## hexagonal Cd3AcP3 (P63/mmc, #194)
r²SCAN+rVV10 results
energy separation ΔE to the next valence band: 0.00 eV

## Cs2TlP (Imm2)
r²SCAN + spin-orbit coupling results
r2SCAN band gap with spin-orbit coupling: 0.57 eV

## triclinic Pr5C2Cl9 (P-1, #2)
r2SCAN meta-GGA results
electron density-of-states effective mass: 1.6 m_e
effective DOS Nc (T = 300 K): 5e+19 per cm³
gap to the next-higher conduction band: 0.23 eV
mh*: 7.2 m_e
DOS effective mass m*_DOS (holes): 8.7 m_e
Nv at 300 K: 6.4e+20 per cm³

## BaGa2Al2 (I4/mmm)
r2SCAN meta-GGA results
ħω_p: 4.84 eV
rms Fermi velocity ⟨v_F²⟩^(1/2): 8.20 ×10⁵ m/s
product of electrical resistivity ρ and carrier mean free path λ: 18.5 ×10⁻¹⁶ Ω m²
minimum plasma frequency: 3.46 eV
max. plasma freq.: 5.40 eV
electrical resistivity times electron mean free path (ρ·λ) for transport along the best axis: 15.5 ×10⁻¹⁶ Ω m²